{"formula": "LiNaCs2Te2", "sg": "P-4m2, no. 115", "case": "substitutional Br on the Te site, 1 in every 8 substituted", "xc": "LAK", "remark": "doubtful: it includes the strain energy of another functional's geometry", "substitution energy [eV]": 0.41}
{"formula": "2H-CrS2", "sg": "P63/mmc", "case": "Bi substituting for Cr, 1 in 8", "xc": "MACE-MPA-0 (machine-learned potential)", "remark": "doubtful: it includes the strain energy of another functional's geometry", "substitution energy [eV]": 4.07}
{"formula": "Sc6Ge2PS3", "sg": "P-1, no. 2", "case": "substitutional O on the S site (site 1 of 2), 1 in every 9 substituted", "xc": "r²SCAN", "substitution energy [eV]": -0.38}
{"formula": "tungsten dioxide", "sg": "Fm-3m, no. 225", "case": "substitutional In on the W site, 1 in every 8 substituted", "xc": "GGA-PBEsol", "substitution energy [eV]": -1.79}
{"formula": "Hf2TaS4Te2", "sg": "P3m1", "case": "Sb substituting for Te (next to 3 Ta), 1 in 8", "xc": "r²SCAN", "remark": "doubtful: it includes the strain energy of another functional's geometry", "substitution energy [eV]": 0.82}
{"formula": "Al3Cu2", "sg": "P-3m1, no. 164", "case": "substitutional Co on the Cu site, 1 in every 12 substituted", "xc": "DFT-LDA", "remark": "doubtful: it includes the strain energy of another functional's geometry", "substitution energy [eV]": -1.72}
{"formula": "ScK3Cl6", "sg": "R-3, no. 148", "case": "substitutional Pb on the Sc site, 1 in every 4 substituted", "xc": "HSE", "substitution energy [eV]": 6.36}
{"formula": "diplatinum silicide", "sg": "P31m, no. 157", "case": "substitutional Re on the Pt site (4-fold site), 1 in every 18 substituted", "xc": "HSE", "remark": "doubtful: it includes the strain energy of another functional's geometry", "substitution energy [eV]": 2.35}
{"formula": "K4Cu2SbBi", "sg": "Amm2, no. 38", "case": "substitutional Zn on the Cu site, 1 in every 8 substituted", "xc": "HSE", "remark": "doubtful: it includes the strain energy of another functional's geometry", "substitution energy [eV]": 0.62}
{"formula": "PtHfSr2O6", "sg": "C2/m, no. 12", "case": "substitutional Bi on the Hf site, 1 in every 4 substituted", "xc": "SCAN+rVV10", "remark": "doubtful: it includes the strain energy of another functional's geometry", "substitution energy [eV]": 9.90}
{"formula": "NiPtSi", "sg": "P4/nmm, no. 129", "case": "substitutional Ge on the Si site, 1 in every 8 substituted", "xc": "r²SCAN", "substitution energy [eV]": 0.87}
{"formula": "SrNi4O8", "sg": "R-3m", "case": "Be substituting for Ni (site 1 of 2), 1 in 8", "xc": "r²SCAN", "remark": "doubtful: it includes the strain energy of another functional's geometry", "substitution energy [eV]": -2.58}
{"formula": "In2GaAl3Sb6", "sg": "P1", "case": "Ge substituting for Al (site 1 of 2), 1 in 9", "xc": "GGA-PBEsol", "remark": "doubtful", "substitution energy [eV]": 0.95}
{"formula": "triclinic bismuth niobate", "case": "substitutional Gd on the Bi site (6-fold site), 1 in every 4 substituted", "xc": "MACE-MPA-0+D3(BJ) (machine-learned potential)", "substitution energy [eV]": -5.72}
{"formula": "AgScBa2O4", "sg": "P4/mmm, no. 123", "case": "substitutional Cd on the Sc site, 1 in every 4 substituted", "xc": "DFT-LDA", "remark": "doubtful: it includes the strain energy of another functional's geometry", "substitution energy [eV]": 8.14}
{"formula": "SnV2TaS8", "sg": "P2/m, no. 10", "case": "substitutional Al on the vanadium site (site 2 of 2), 1 in every 4 substituted", "xc": "DFT-LDA", "remark": "doubtful: it includes the strain energy of another functional's geometry", "substitution energy [eV]": 0.00}